DFT results

Formula	Space group	Method	Result
Cs4PbCl6	R-3c, no. 167	r2SCAN+rVV10	Cs phonon band center 56 cm-1; Pb phonon band center 69 cm-1; Cl phonon band center 119 cm-1
KOH·H2O	P21/c, no. 14	DFT-r2SCAN	K phonon band center 119 cm-1; O phonon band center 333 cm-1; H phonon band center 1651 cm-1
YPSe2S2	P-1	r2SCAN+rVV10	Y phonon band center 137 cm-1; P phonon band center 395 cm-1; Se phonon band center 141 cm-1; S phonon band center 250 cm-1
Cu2HgSnTe2S2	Fmm2, no. 42	r2SCAN+rVV10	Cu phonon band center 114 cm-1; Hg phonon band center 57 cm-1; Sn phonon band center 132 cm-1; Te phonon band center 118 cm-1; S phonon band center 234 cm-1